Simulation summary

Crystal & Space group & System & Theory & Remark & Result & experimental value \\
\hline
triclinic Sr$_{15}$SnW$_8$O$_{40}$ & P1 & carriers: both & HSE06 with spin-orbit coupling where it matters, at 300 K & - & electron density-of-states effective mass (HSE06) 4.74 m0; valence-band DOS effective mass m$_d$* from HSE06 10.31 m0 & - \\
SiC & Pa-3 & (201) surface & r2SCAN & - & surface energy 2.1 J/m² & SiC (hexagonal, P63mc): mean surface energy = 3 J/m² \\
hexagonal TaNb$_2$SnC$_2$ & P$\bar{6}$m2 & non-spin-polarized & r2SCAN & - & volumetric mass density 9.93 g/cc; energy of cohesion 7.01 eV/atom; electronic density of states at the Fermi level N(E$_F$) 0.527 per eV per atom & - \\
rhombohedral TiW$_2$Co$_9$ & R$\bar{3}$m & - & r2SCAN & - & formation energy per atom 0.0 eV/atom & - \\
cubic BaLa$_2$O$_4$ (100) surface & Fd$\bar{3}$m & - & r2SCAN & - & ionisation energy I at the semilocal level 4.09 eV; semilocal EA 0.14 eV & - \\
Ruddlesden-Popper Ba2ZrO4 & I4/mmm & - & r2SCAN & - & formation energy per atom -3.4 eV/atom & - \\
rhombohedral Sr$_2$FeTiO$_6$ & R$\bar{3}$m & - & r2SCAN+U & - & average volume per atom 12 A^3/atom & - \\
ZrTe2O8 & P2 & - & HSE06 & - & computed direct band gap 4.36 eV; bandgap calculated with spin–orbit coupling (SOC) 4.37 eV & - \\
orthorhombic SrCaBN$_2$H & Pnma & - & DD-r2SCANH with spin-orbit coupling & - & bandgap difference (lowest direct − fundamental, DD-r2SCANH) 0.21 eV & - \\
Ag2PbBeS4 & I-4 & - & r2SCAN+rVV10 & - & computed direct band gap 0.45 eV & - \\
monoclinic NaLiHgZnGa$_2$S$_6$ & C2 & - & HSE06 & - & formation energy per atom -0.9 eV/atom & - \\
monoclinic MnPd$_4$In & P2/m & - & r2SCAN & - & shear modulus μ 52 GPa; tensile modulus 141 GPa & - \\
tetragonal AgCuAl$_2$S$_4$ & I$\bar{4}$2m & - & r2SCANh & - & average volume per atom 20 A^3/atom & - \\
tetragonal Fe$_8$CuGa & P4/mmm & - & r2SCAN & - & average volume per atom 12 A^3/atom & - \\
rhombohedral KSb(PO$_4$)$_2$ & R$\bar{3}$ & - & HSE06 & - & computed energy band gap 5.2 eV & - \\
tetragonal BaYThSnNS & P4/nmm & - & r2SCAN+rVV10 & - & volumetric mass density 6.37 g/cc; E$_{hull}$ (compound itself excluded from the hull) 94 meV/atom; energy of cohesion 5.70 eV/atom; electronic density of states at the Fermi level N(E$_F$) 0.22 per eV per atom & - \\
rhombohedral Hg$_3$Sb$_2$O$_2$F$_{12}$ & R$\bar{3}$m & - & r2SCAN+rVV10 & - & average volume per atom 18 A^3/atom & - \\
tetragonal Ni$_2$Pd$_4$AgAu$_3$ & P4mm & - & r2SCAN+rVV10 & - & computed energy band gap 0.0 eV & - \\
RbHf4Ta2N9 & P-1 & - & r2SCAN & - & bulk modulus B$_0$ 81 GPa & - \\
hexagonal CaCuP (0001) surface & P6$_3$/mmc & - & r2SCAN & - & surface energy 1.2 J/m² & - \\
orthorhombic Li$_3$Ta$_8$Os$_3$Ir$_5$Sn$_5$Ge$_3$ & Pmm2 & - & r2SCAN & - & bulk modulus B$_0$ 199 GPa & - \\
tetragonal CaY$_6$ZrCON$_6$ & P4/mmm & - & r2SCAN+rVV10 & - & formation energy per atom -2.0 eV/atom & - \\
orthorhombic CaRh$_2$B$_2$ (100) surface & Fddd & - & r2SCAN & - & E$_{vac}$ − E$_F$ 3.9 eV & - \\
orthorhombic Ta$_6$PdTe & Cmcm & - & PBEsol & - & net spin moment 0.0 μ_B/atom & - \\
rhombohedral Cs$_2$Zr$_7$Ta$_2$C$_6$Bi$_4$ & R$\bar{3}$ & - & r2SCAN & the magnetic order is undecided & site magnetic moment (max.) 0.04 μ_B; magnetic polarization J 0.02 T; abs(P(E$_F$)) 3 % & - \\
hexagonal Al$_3$TaN$_4$ (11$\bar{2}$2) surface & P6$_3$mc & - & r2SCAN & may be polar & surface energy 2.2 J/m² & - \\
hexagonal W$_3$Re$_2$C$_4$ & P6$_3$/mmc & - & r2SCAN & - & volumetric mass density 16.62 g/cc; E$_{hull}$ (compound itself excluded from the hull) 19 meV/atom; energy of cohesion 7.84 eV/atom; electronic density of states at the Fermi level N(E$_F$) 0.19 per eV per atom & - \\
Mn4GaSe4S4 & F-43m & - & r2SCAN+rVV10 & - & formation energy per atom -0.8 eV/atom & - \\
tetragonal Ni$_2$Hf$_7$O$_{12}$ & I$\bar{4}$m2 & - & r2SCAN & - & volumetric mass density 10.56 g/cc; E$_{hull}$ (compound itself excluded from the hull) 118 meV/atom; energy of cohesion 7.40 eV/atom & - \\
LiTiV2F15 & P21 & - & r2SCAN+U+rVV10 & - & sliding barrier ΔE$_{slide}$ 12.06 meV Å⁻² & - \\
UNF3 & R-3c & - & r2SCAN+rVV10 & - & formation energy per atom -2.9 eV/atom & - \\
monoclinic silver disilicate & C2/m & - & HSE06 & - & computed direct band gap 1.46 eV; bandgap calculated with spin–orbit coupling (SOC) 1.45 eV & - \\